First-principles data

BaSrPdMg (space group R3m) by PBEsol (remark: without LO-TO splitting) → highest-frequency Γ mode without LO–TO splitting 260 cm-1
AgRhS2 (space group P3m1) by SevenNet-l3i5 (machine-learned potential) (remark: without LO-TO splitting) → highest-frequency Γ mode without LO–TO splitting 332 cm-1